Calculated properties

α-cristobalite SiO$_2$(101) terminated by 4.9 non-geminal single silanol groups per nm², reaction Cr(CO)6 → Cr(CO)5* + CO (neutral ligand's displacement), 1.63 nm² surface cell by transition-state theory on rev-vdW-DF2//r²SCAN+rVV10 (remark: not checked against measurements) -> log10 of the rate constant in s⁻¹ from the adsorbed state at 300 °C -0.5, log10 of the rate constant in s⁻¹ from the adsorbed state at 400 °C 1.6